{"compound": "PdSnSe2", "space_group": "R-3m", "method": "DFT-PBEsol", "remark": "without LO-TO splitting", "highest optical phonon frequency at Γ [cm⁻¹]": 149}